| Crystal | System | Functional | Remark | Result |
|---|---|---|---|---|
| amorphous Ga-Zn-O with Ga:Zn = 2:1 | O atom (neighbours Ga at 1.84 Å (which has 4 O), Ga at 1.85 Å (5 O), Zn at 2.09 Å (4 O)), defect-free, quenched sample 4, 1 eV broadening, energy scale calibrated to ZnO's measured peak | r²SCAN with a full core hole | such values missed their lab check; a learned potential made the glass | E_onset (O K-edge, σ = 0.25 Mb) 532.46 eV; spectral centroid E_c of the oxygen K-edge absorption in the range 528 to 548 eV 538.74 eV; O K-edge XANES peak energy (peak 1 of 3) 535.2 eV; energy of the 2nd of 3 peaks in the O K-edge XANES 539.4 eV; position of the 3rd of 3 oxygen K-edge X-ray absorption peaks 545.5 eV |
| amorphous In-Ga-Zn oxide (In:Ga:Zn = 1:1:2) | O atom (of a hydroxyl; neighbours Zn at 1.90 Å (which has 4 O), Zn at 2.06 Å (4 O), In at 2.32 Å (6 O); H at 1.008 Å; 1.01 Å from the defect) at interstitial H (charge +1; as a hydroxyl; nearest metals Zn at 2.4 Å, Zn at 2.6 Å, Zn at 2.8 Å, Ga at 2.9 Å and In at 3.0 Å), 1 eV broadening, energy scale calibrated to ZnO's measured peak | LAK with a full core hole on r²SCAN geometries | such values missed their lab check; a learned potential made the glass; includes a lasting rearrangement of the glass | E_onset (O K-edge, σ = 0.25 Mb) 533.74 eV; spectral centroid E_c of the oxygen K-edge absorption in the range 528 to 548 eV 539.62 eV; O K-edge XANES peak energy (peak 1 of 4) 535.2 eV; energy of the 2nd of 4 peaks in the O K-edge XANES 539.5 eV; position of the 3rd of 4 oxygen K-edge X-ray absorption peaks 541.9 eV; 4th peak energy in O K-XANES (of 4 peaks) 545.0 eV |